At the DD-r2SCANH level, Li substituting for Zn (site 2 of 4) in BeZn4Se3Te2 [Imm2] (1 in 12) shows a calculated HOMO-LUMO energy gap ΔEHL of 0.000 eV.

According to GGA-PBEsol, a v_Sb[0] center (site 2 of 6) in GaInSb2 [#6] (24-atom cell) has a calculated HOMO-LUMO energy gap ΔEHL of 0.000 eV.

According to PBEsol+D3, rhombohedral BaBiO3 [#148] has a calculated HOMO-LUMO energy gap ΔEHL of 0.165 eV.

At the HSE06+D3(BJ) level, a Bi_Ge center in orthorhombic CuGeO3 (25% Bi) (remark: not the ground state) shows a calculated HOMO-LUMO energy gap ΔEHL of 0.590 eV, a net μ_spin per cell of 3.003 Bohr magnetons and a maximum spin magnetic moment on a single atom of 0.734 Bohr magnetons.

At the B3LYP level, Cl6PuRb2 [#164] shows a calculated HOMO-LUMO energy gap ΔEHL of 3.135 eV and a maximum spin magnetic moment on a single atom of 4.227 Bohr magnetons.

According to HSE, a Ga_Si center (next to 6 Ca and 3 Sr) in CaSiSr [#157] (1 in 9) (remark: doubtful) has a calculated HOMO-LUMO energy gap ΔEHL of 0.123 eV.

At the GFN1-xTB (tight binding) level, a v_Si[0] center (site 7 of 14) in GeSi7 [#160] (48-atom cell) shows a calculated HOMO-LUMO energy gap ΔEHL of 0.000 eV.

At the r2SCAN+D3(BJ) level, Pt2S2SeTe [P21/m] shows a calculated HOMO-LUMO energy gap ΔEHL of 0.107 eV.

At the r2SCAN+D3(BJ) level, a Zn_W center in 2H-S2W (1 in 8) (remark: doubtful: the moment doesn't fit the electron count, so bands are partly filled on this k-mesh) shows a calculated HOMO-LUMO energy gap ΔEHL of 0.000 eV.

At the HSE level, a P_Te center (site 1 of 7) in Cd8SeTe7 [#156] (1 in 21) shows a calculated HOMO-LUMO energy gap ΔEHL of 0.000 eV.

At the HSE level, Ge substituting for Ga (site 3 of 5) in InGa5As4Sb2 [Pmm2] (1 in 10) shows a calculated HOMO-LUMO energy gap ΔEHL of 0.000 eV.

According to SCAN+rVV10, a v_Se[0] center (site 1 of 3) in Hg3Se2Te [#25] (24-atom cell) has a calculated HOMO-LUMO energy gap ΔEHL of 0.000 eV.

At the HSE level, substitutional zinc on the boron site in AgBO2 [C2/m] (1 in every 8 substituted) (remark: doubtful: a missing or small moment may come from starting with too little spin, or none) shows a calculated HOMO-LUMO energy gap ΔEHL of 0.000 eV.

At the SCAN level, a Ga_Cd center in Cd2HgSeTe2 [#36] (25% Ga) shows a calculated HOMO-LUMO energy gap ΔEHL of 0.000 eV.

At the HSE level, a neutral Si vacancy (site 1 of 2) in Ge7Si [Pm] (32-atom cell) shows a calculated HOMO-LUMO energy gap ΔEHL of 0.000 eV.

At the r2SCAN+D3(BJ) level, HfS6Se2Sn3 [#6] shows a calculated HOMO-LUMO energy gap ΔEHL of 0.134 eV.